Simulation summary

compound; symmetry; case; method; remark; calculated E_g [eV]; experiment
CrB-type NdPt; -; -; r2SCAN; 4f levels left out; 0.00; -
Cd1 I2; #14; -; r2SCAN+rVV10; -; 2.87; Cd1 I2 (phase not stated): band gap 3.5 eV
Al2 Be1 S4; #227; -; HSE06; -; 3.16; -
Cu2 K1 Se2; #139; ISPIN = 1; PBE; -; 0.00; -